formula  space group  case  functional  remark  surface energy σ [J m⁻²]
CoCu₂Al₃  P3m1  (112̄0)-oriented surface, t_film = 8.2 Å  HSE06  doubtful: it includes the strain energy of another functional's geometry  1.32
CsBeF₃  P2₁2₁2₁  (001)-oriented surface, t_film = 12.9 Å  HISS  doubtful: it includes the strain energy of another functional's geometry  0.11